{"formula": "h-BN (monolayer, free-standing), defect: As_B", "xc": "r2SCAN+rVV10", "most stable charge with Fermi level in mid gap [e]": 0.00}
{"formula": "O-on-Se substitutional defect in unsupported monolayer 2H-WSe2 subjected to 2% equibiaxial compression", "xc": "r2SCAN+rVV10", "most stable charge with Fermi level in mid gap [e]": 0.00}
{"formula": "Cr_Hf in free-standing monolayer 1T-HfS2", "xc": "dielectric-dependent range-separated hybrid r2SCAN", "most stable charge with Fermi level in mid gap [e]": -1, "highest stable charge [e]": 1, "lowest stable charge [e]": -1}
{"formula": "P-for-Se substitution in a freestanding monolayer of GaSe", "xc": "hybrid DFT (HSE06)", "most stable charge with Fermi level in mid gap [e]": -1, "highest stable charge [e]": 1, "lowest stable charge [e]": -1}
{"formula": "NH-substituted 1T-SnS2 single layer, NH on the S sublattice, free-standing", "xc": "r2SCAN+rVV10", "most stable charge with Fermi level in mid gap [e]": 0.00}
{"formula": "Cr_Mo-V_S defect pair in a free-standing 2H-MoS2 monolayer", "xc": "rev-vdW-DF2", "most stable charge with Fermi level in mid gap [e]": 0.00}
{"formula": "vacancy of P in free-standing monolayer phosphorene", "xc": "r2SCAN+rVV10", "most stable charge with Fermi level in mid gap [e]": 0.00}
{"formula": "N on Sb's site in free-standing monolayer antimonene (buckled honeycomb)", "xc": "hybrid DFT (HSE06)", "most stable charge with Fermi level in mid gap [e]": 0.00, "only stable charge [e]": 0.00}
{"formula": "N_Se in free-standing monolayer 1T-PtSe2", "xc": "rev-vdW-DF2", "most stable charge with Fermi level in mid gap [e]": 0.00}
{"formula": "S_W in free-standing monolayer 2H-WS2 under 4% biaxial tensile strain", "xc": "r2SCAN+rVV10", "most stable charge with Fermi level in mid gap [e]": 0.00}
{"formula": "free-standing TiS3 monolayer with an O adatom", "xc": "hybrid DFT (HSE06)", "remark": "a further charge may be stable", "most stable charge with Fermi level in mid gap [e]": 0.00, "highest stable charge [e]": 1, "lowest stable charge [e]": 0.00}
{"formula": "S on Se's site in free-standing monolayer 1T-HfSe2", "xc": "rev-vdW-DF2", "most stable charge with Fermi level in mid gap [e]": 0.00}
{"formula": "Ti-for-Te substitution in a freestanding 2H-phase MoTe2 monolayer", "xc": "dielectric-dependent range-separated hybrid r2SCAN", "most stable charge with Fermi level in mid gap [e]": 0.00, "highest stable charge [e]": 1, "lowest stable charge [e]": -1}
{"formula": "O-for-Te substitution in a freestanding monolayer of GaTe", "xc": "r2SCAN+rVV10", "most stable charge with Fermi level in mid gap [e]": 0.00}
{"formula": "free-standing puckered GeSe ML with Sn at one Ge site", "xc": "dielectric-dependent range-separated hybrid r2SCAN", "most stable charge with Fermi level in mid gap [e]": 0.00, "only stable charge [e]": 0.00}
{"formula": "freestanding 1T-ZrSe2 monolayer with one Zr vacancy", "xc": "hybrid DFT (HSE06)", "most stable charge with Fermi level in mid gap [e]": 0.00, "highest stable charge [e]": 0.00, "lowest stable charge [e]": -2}
{"formula": "O_N substitutional defect in freestanding single-layer β-ZrNCl", "xc": "rev-vdW-DF2", "most stable charge with Fermi level in mid gap [e]": 1}
{"formula": "Zn-for-Ga substitution in a freestanding monolayer of GaS", "xc": "dielectric-dependent range-separated hybrid r2SCAN", "most stable charge with Fermi level in mid gap [e]": -1, "highest stable charge [e]": 1, "lowest stable charge [e]": -1}
{"formula": "Au-for-Se substitution in a freestanding 2H-phase MoSe2 monolayer", "xc": "rev-vdW-DF2", "most stable charge with Fermi level in mid gap [e]": 0.00}
{"formula": "N_Se in free-standing monolayer Janus 2H-WSSe", "xc": "dielectric-dependent range-separated hybrid r2SCAN", "most stable charge with Fermi level in mid gap [e]": -1, "highest stable charge [e]": 1, "lowest stable charge [e]": -1}
{"formula": "an adatom of Cl on free-standing monolayer SnSe (puckered)", "xc": "dielectric-dependent range-separated hybrid r2SCAN", "most stable charge with Fermi level in mid gap [e]": -1, "highest stable charge [e]": 1, "lowest stable charge [e]": -1}
{"formula": "P_S in free-standing monolayer 1T-PtS2", "xc": "hybrid DFT (HSE06)", "most stable charge with Fermi level in mid gap [e]": 0.00, "highest stable charge [e]": 1, "lowest stable charge [e]": -1}
{"formula": "Cl on Te's site in free-standing monolayer 2H-WTe2", "xc": "dielectric-dependent range-separated hybrid r2SCAN", "most stable charge with Fermi level in mid gap [e]": 1, "highest stable charge [e]": 1, "lowest stable charge [e]": -1}
{"formula": "extra S atom at an interstitial site inside free-standing Janus monolayer MoSSe in the 2H phase", "xc": "r2SCAN+rVV10", "most stable charge with Fermi level in mid gap [e]": 0.00}
{"formula": "Cl on S's site in free-standing monolayer 1T-ZrS2", "xc": "r2SCAN+rVV10", "most stable charge with Fermi level in mid gap [e]": 1}
{"formula": "Bi on In's site in free-standing monolayer InSe", "xc": "hybrid DFT (HSE06)", "remark": "a charge is only barely stable", "most stable charge with Fermi level in mid gap [e]": 0.00, "highest stable charge [e]": 2, "lowest stable charge [e]": 0.00}